DFT results

Compound & Symmetry & Case & Theory & ⟨δ⟩ relative to InSb [mm/s] \\
\hline
CuSbOSe & Pmc2$_{1}$ & recoil-free γ-ray resonance absorption by antimony-121 & r2SCAN & -5.91 \\